Calculated properties

monoclinic HfO₂, Si–Zr defect pair (Si_Hf–Zr_Hf), charge 0, atom: O with 1 Si at 1.70 Å, 1 Zr at 2.37 Å and 2 Hf at 2.43 to 2.77 Å, 1.7 Å from the defect
functional: r2SCAN meta-GGA
net Bader charge on O in the ground state: -1.51 e
Δq_Bader(O) relative to the pristine bulk: -0.16 e

loss of one H atom from adsorbed CH₃CHC to the Si/Ti-terminated Ti₅Si₃(0001) surface, leaving CH₂CHC* and H*
functional: optB88-vdW//rev-vdW-DF2
remark: not checked against measurements; the program warned about an electronic state
energy change of the surface reaction, each species adsorbed on its own: -0.97 eV

the product complex of the gas-phase silylation Hf(N(CH3)2)4 + Si2H6 → Hf(N(CH3)2)3(SiH3) + SiH3N(CH3)2, singlet
functional: PBE0-D3(BJ)//ωB97X-D3(BJ)
remark: not checked against measurements
ΔH_298 with respect to the isolated reactants: -2.2 kJ mol⁻¹

bare Pt(111), C atom (in C9H15Pt; bonded to H, 2 C and Pt, and to Pt of the surface; one of 2 alike) of the adsorbed product of the step Pt(MeCp)Me3 → C9H15Pt* + H* (Pt(MeCp)Me3 dissociates at a C-H bond of the ring's methyl), coverage 0.94 per nm²
functional: RPBE ΔSCF on r2SCAN+rVV10 geometries
remark: its lab check passed, but had no case like this; the program warned about the relaxation's electronic state; the product may have lower forms
C 1s core-level binding energy relative to E_F (calibrated against one experimental peak): 284.48 eV

reconstructed amorphous SiO₂ with OH, plus 4.1 HF per nm², recoil ejection of SiF2(OH) from the surface, individual trajectory after a 15.33 eV surface-normal kick toward the vacuum on SiF₂(OH) as a whole, linked to the slab by 1 Si–O bond, its Si located 2.76 Å below the uppermost atom, 1.45 nm² cell at 0 K
functional: r2SCAN molecular dynamics
remark: a learned potential made the glass
largest displacement of any substrate atom when the SiF₂(OH) fragment breaks free of the surface: 3.61 Å

the aqueous cleavage of the Si-Ge bond of SiH(GeH3)2-GeH3 (a cluster model of SiGe) by NH2O⁻, 3 further explicit waters, etchant at 1 mol/L, associative path
functional: LC-ωPBE-D3(BJ)/SMD//B3LYP-D4
remark: this method missed its lab check; no saddle was found, so a constrained structure stands in for it
G(TS1) − G(separated reactants) for Si–O formation at 25 °C: 34.3 kJ mol⁻¹
Gibbs free energy of TS2 (Si–Ge bond cleavage) relative to the separated reactants at 25 °C: 57.4 kJ mol⁻¹

diamond cubic Si (Fd3̄m, No. 227), defect pair of a substitutional Au dopant and a vanadium interstitial defect, charge -1, spin 3/2, about C3v symmetry, nucleus: V with 9 Si at 2.49 to 2.72 Å and 1 Au at 2.61 Å, part of the defect and with the most spin
functional: HSE06 hybrid DFT
remark: transition-metal guests' couplings missed their lab check; sensitive to the k-mesh; rough, as it's sensitive to the k-mesh; the orbital term is left out, and may be large
smallest-magnitude principal value of the ⁵¹V hyperfine tensor: -13.6 MHz
second-strongest principal component of the vanadium-51 hyperfine coupling: -13.6 MHz
principal ⁵¹V hyperfine coupling constant of largest magnitude: -30.5 MHz
⁵¹V isotropic HFCC (core polarisation only): -193 MHz

Co (Fm3̄m, No. 225), pair of substitutional manganese (replacing cobalt) and interstitial nitrogen atoms, 108-site cell, d_pair = 1.91 Å, 4 host neighbors in common, CN(N–Co) = 5
functional: PBEsol on rescaled r2SCAN geometries
remark: not checked against measurements; the functionals find different magnetic states
pair binding energy (positive when binding is favorable): 0.294 eV

non-crystalline In-Ga oxide of metal composition In:Ga = 1:5, O atom (bonded to 3 Ga; 2.86 Å from the defect) at an O vacancy (charge +2; the missing O was bonded to 1 In and 2 Ga; nearest metals In at 2.3 Å, Ga at 2.5 Å, Ga at 2.9 Å, Ga at 3.1 Å and Ga at 3.3 Å)
functional: LAK on r2SCAN geometries
remark: such values missed their lab check; a learned potential made the glass; includes a lasting rearrangement of the glass
¹⁷O quadrupolar coupling constant C_Q: 3.73 MHz

amorphous In-Ga-Zn oxide (In:Ga:Zn = 1:4:1), O atom (bonded to 2 Ga and 1 Zn; 3.12 Å from the defect) at interstitial H (charge +1; as a hydroxyl; nearest metals Ga at 2.4 Å, In at 2.8 Å, Ga at 2.8 Å, Ga at 3.0 Å and In at 3.1 Å)
functional: HSE06 on r2SCAN geometries
remark: such values missed their lab check; a learned potential made the glass
¹⁷O quadrupolar coupling constant C_Q: 4.73 MHz

NZr (Fm3̄m, No. 225), Sc substituting for Zr (Sc_Zr), element-rich limits at μ_i = μ_i(pure element) or where a vacancy formation energy reaches zero, other compounds neglected
functional: optB86b-vdW on r2SCAN geometries
remark: not checked against measurements
dissolution energy of Sc from bulk Sc (Zr-rich): -0.98 eV
dissolution energy of Sc from bulk Sc (N-rich): -3.79 eV

ZnGaInO$_4$ (P2/m), Tc substitutional on Ga, Ga and Zn ordered in rows, charge +1, spin 3/2, about Cs symmetry, nucleus: Ga with 4 O at 1.88 to 1.91 Å, 3.2 Å from the atom with the most spin
functional: PBEsol on HSE06 geometries
⁶⁹Ga quadrupole coupling constant: -9.35 MHz
Voronoi atomic spin population ρ: 0.013 electrons

wurtzite AlN, Ga–Ge defect pair (Ga_Al–Ge_Al), charge +1, atom: N with 1 Ge at 1.88 Å, 2 Al at 1.91 Å and 1 Ga at 1.98 Å, 1.9 Å from the defect
functional: PBEsol ΔSCF on r2SCAN geometries
remark: such values missed their lab check
N 1s binding energy shift with respect to the pristine bulk: 1.21 eV

o-Hf₀.₅Zr₀.₅O₂(100) on a-SiO₂, Zr atom (bonded to 6 O at 2.10 to 2.30 Å and 1 Cl at 2.42 Å; bonded to the added Cl; 1.7 Å into the orthorhombic Hf0.5Zr0.5O2 from the interface) at an O vacancy with added Cl (charge 0; spin moment 1 μB; 0.6 Å into the orthorhombic Hf0.5Zr0.5O2 from the interface) in a stack
functional: r2SCAN ΔSCF on HSE06 geometries
remark: atoms' shifts narrowly missed their lab check; one small model of the interface; the alloy is an ordered stand-in; the mean of any spin-split line
ΔE_B(Zr 3d) relative to the same atom in the defect-free system: -1.43 eV

SiC (P63mc), Ga on Si's site at the Si core of the Frank partial of vacancy type, 4H polytype, Burgers vector 1/4[0001], line along ⟨11-20⟩, fault plane (0001), lowest core structure found, one defect per 12.3 Å of line
functional: HSE06 on r2SCAN geometries
remark: the same calculation in r2SCAN missed its lab check in Si; the clean core has a lower form, which was corrected for
segregation energy from the bulk (charge state -1) to the dislocation core (charge state 0), Fermi level at mid-gap, sign chosen so that positive means attraction: 1.15 eV
segregation energy to the dislocation for charge state 0, sign chosen so that positive means attraction: 2.55 eV
segregation energy to the dislocation for charge state -1, sign chosen so that positive means attraction: 0.77 eV

bare germanium (001) wafer surface, 2×1 reconstructed, reaction P (second layer) + Ge (top layer) → P (top layer) + Ge (second layer) (direct exchange between the top two layers; the two bonded atoms swap places directly, with no adatom or vacancy to help), lateral cell area of 2.56 nm²
functional: r2SCAN+rVV10
remark: not checked against measurements; its electronic state is in doubt; the reference surface relaxed to a lower form
reaction barrier: 1.54 eV

MoF₅ adsorbed on Mo(110) with a precoverage of 7.1 CH₃ nm⁻², lateral cell area: 1.12 nm²
functional: r2SCAN+rVV10//rev-vdW-DF2
remark: the same calculation in rev-vdW-DF2 missed its lab check on clean surfaces; the layer rearranges into a higher form than its reference, and a lower one may exist; an adsorbed state may be short-lived; it may split as it lands
adsorption energy relative to that on the clean surface (positive = destabilized): 1.32 eV

Al₃Ru₂ (I4/mmm, No. 139), vanadium substituting for Ru
functional: RPBE on r2SCAN geometries
remark: not checked against measurements
dissolution energy of V with elemental bulk V and Ru as reference states: 1.41 eV

splitting of surface-bound SiCl₃I into surface-bound SiCl₂I and one chlorine adatom on the silicon/titanium-terminated (131) face of C54 TiSi₂ (a-axis shortest, c-axis longest)
functional: harmonic transition-state theory on optB88-vdW//rev-vdW-DF2
remark: the same calculation in rev-vdW-DF2 missed its lab check on barriers; it probably has a faster way to split; further bonds break past the saddle
log10 of the reverse reaction rate per site in s⁻¹ at unit coverages and 300 °C: -1.8
log10 of the reactive sticking probability at 300 °C: 0.0

Si dangling bond (backed by three N) after H addition, near the Si₃N₄/GaN(11̄00) interface, 5.0 Å into the a-Si₃N₄ from interface 2
functional: HSE06 hybrid DFT
remark: one site in one model; shallow levels aren't counted; a lower structure may be missing; a form with H as a separate proton is probably lower
thermodynamically stable charge state for all Fermi levels in the GaN gap: 0.00 e

gaseous ZnEt(iPr), name: ethyl(isopropyl)zinc
functional: G0W0@ωB97X-D3(BJ)//ωB97X-D3(BJ)
remark: not checked against measurements
electron binding energy of occupied level 8, numbered downward from the highest with degenerate levels taken together: 14.2 eV
electron binding energy of occupied level 9, numbered downward from the highest with degenerate levels taken together: 14.7 eV
electron binding energy of occupied level 10, numbered downward from the highest with degenerate levels taken together: 15.0 eV
electron binding energy of occupied level 11, numbered downward from the highest with degenerate levels taken together: 16.3 eV
electron binding energy of occupied level 12, numbered downward from the highest with degenerate levels taken together: 16.5 eV
electron binding energy of occupied level 13, numbered downward from the highest with degenerate levels taken together: 18.8 eV

Zn_Al defect in the topmost plane of the Al-terminated (100) surface of NiAl
functional: r2SCAN+rVV10 on rescaled rev-vdW-DF2 geometries
remark: the same calculation in rev-vdW-DF2 missed its lab check on pure metals; the clean slab may be magnetic
reaction energy ΔE for host + Zn(s) → Zn-substituted host + Al(s): 0.10 eV

ordered Mg₀.₂₅Zn₀.₇₅Se (P4̄3m, No. 215), H substituting for Se (H_Se), chemically ordered alloy
functional: HSE06 hybrid DFT
shortest H–Zn separation, defect charge +1: 1.72 Å
off-center distance of the H dopant, charge state +1: 0.84 Å
shortest H–Zn separation, defect charge -1: 1.63 Å
off-center distance of the H dopant, charge state -1: 1.30 Å

diamond (C), substitutional Na dopant (Na_C), total magnetization (μB): 3 for q = 0, 2 for q = -1
functional: DD-r2SCAN
remark: the spin is unsure
offset ΔQ of the potential energy curve minima for charge states 0 and -1: 1.16 amu^½ Å
ΔR_max between charge states 0 and -1: 0.21 Å